Calculated properties

When CeH2I3 [P-1, triclinic] is calculated with r²SCAN+rVV10 shifted to the HSE06 gap, the direct optical absorption onset E_onset at 1 μm⁻¹ is 2.87 eV, the calculated absorption onset relative to the band gap is 0.09 eV, the direct optical absorption onset E_onset at 10 μm⁻¹ is 4.73 eV, the 589 nm absorption coefficient due to k-conserving transitions is 0.00 per μm and the theoretical maximum power conversion efficiency of a 0.5 μm thick solar cell from direct absorption is 3.7 %.